Calculated properties

r2SCAN+rVV10 predicts that C14H17N3O4 [P-1, No. 2] has an effective mass of electrons of 3.50 m_e. r2SCAN+rVV10 gives PuBr2Cl4 [C2/m] an effective mass of electrons of 9.90 m_e.